KBiF6 (R-3) | BLYP+U (remark: without LO-TO splitting) | ω_max(Γ) 495 cm-1